* Li2PtH4 (space group I4/mmm), neutral Li vacancy, 28-atom cell: LAK net spin magnetic moment per cell 1 Bohr magnetons, largest local magnetic moment (spin contribution) 0.202 Bohr magnetons
* Zn2CdO3 (space group #156), Fe at the Zn position (site 3 of 4), site fraction 1/12: GGA-PBE (remark: doubtful: the moment doesn't fit the electron count, so bands are partly filled on this k-mesh) net spin magnetic moment per cell 4.875 Bohr magnetons, largest local magnetic moment (spin contribution) 3.826 Bohr magnetons